Simulation summary

* diamond cubic Si(1 1 1) surface, slab thickness 15.7 Å, H-passivated: HSE06@PBE electron affinity χ 3.56 eV